First-principles data

| formula | symmetry | system | functional | remark | net magnetic moment μ [Bohr magnetons per atom] |
|---|---|---|---|---|---|
| EuPd3 | Pm-3m, #221 | - | PBEsol+SOC | - | 1.58 |
| TiBiSe2(11-20) surface | P-6m2, #187 | 7.0 Å film | DFT (r2SCAN) | - | 0.02 |
| Y3MnAl3Ge2 | P-62m | (10-10) surface, 11.9 Å film | HISS | not the ground state | 0.38 |
| IrCo(001) surface | I41/amd, #141 | 9.3 Å film | DFT (r2SCAN) | - | 1.13 |
| Sc3Ir2Co(10-10) surface | P-3m1, #164 | 3.9 Å film | DFT (PBEsol) | - | 0.00 |
| TiVO4(010) surface | P21/m, #11 | 5.5 Å film | TASK | - | 0.17 |
| Co6Ni3Cu | Amm2 | (110) surface, 7.6 Å film | HSEsol | - | 1.48 |
| IrRh2Co5 | C2221, #20 | - | DFT (PBEsol) | - | 1.02 |
| FeCo3Pd3 | Imm2, #44 | - | DFT (r2SCAN) | doubtful: it relaxed to a cell whose proportions differ from the given one's by over 8% | 1.41 |
| zircon GdVO4(100) surface | - | 7.2 Å film | hybrid DFT (HSE06) | - | 1.17 |
| MnFeGe | Pmmn | (010) surface, 9.4 Å film | DFT (LDA) | - | 1.71 |
| LiSr2RuO6(100) surface | I4/m, #87 | 8.2 Å film | hybrid DFT (HSE06) | - | 0.10 |
| Ti2CO | - | (110) surface slab, about 8 Å thick, with V for the outermost Ti | HISS | - | 0.38 |
| Ga2MnWO8 | Cmmm | - | r²SCAN+rVV10 | - | 0.25 |
| Zr3TiVAg | I4/mmm, #139 | - | WC | doubtful | 0.06 |
| Mn6CN2(11-20) surface | P-31m, #162 | 9.4 Å film | optPBE-vdW | - | 1.37 |
| TiVGe | P4/nmm | (001) surface, 7.0 Å film | r²SCAN+SOC | - | 0.51 |
| Ta2CrS5Se | Cm, #8 | atomically thin sheet, 2 layers | HSE06+D3(BJ) | - | 0.22 |
| Co2Pt2NiAl5 | Amm2, #38 | - | HSE12 | - | 0.28 |
| Co4CuGa5 | P4/mmm, #123 | - | r²SCAN+rVV10 | - | 0.20 |
| Y2MnGa3 | P63/mmc, #194 | - | hybrid DFT (HSE06) | - | 0.65 |
| CsCrTe2(11-20) surface | R-3m, #166 | 4.1 Å film | DFT (PBEsol) | - | 0.75 |
| Ba2Sr2Zn | - | (001) surface slab, about 13 Å thick (on the ordered crystal's own axes), with Eu for the outermost Sr | hybrid DFT (HSE06) | - | 3.12 |
| CrSbSe | P213, #198 | - | MGGAC | - | 1.00 |
| Fe3Pt2Ni | C2/m, #12 | - | TASK | - | 1.80 |
| FeRh5Pt4 | P4/mmm, #123 | - | DFT (PBEsol) | not the ground state | 0.22 |
| FeCoPt2 | I4/mmm | (100) surface, 3.8 Å film | BEEF-vdW | - | 1.50 |
| Ru4Co5 | I4/mmm, #139 | - | DFT (LDA) | - | 0.00 |
| Co3Tl2O8 | C2/m, #12 | - | DFT (PBEsol) | - | 0.07 |
| Fe3Co2Ni | P4mm, #99 | - | DFT (r2SCAN) | - | 2.06 |
| FeCo4Al5(110) surface | P4/mmm, #123 | 8.0 Å film | DFT (PBEsol) | - | 0.19 |
| BaSrCo4O6 | C2/m | - | hybrid DFT (HSE06) | - | 0.33 |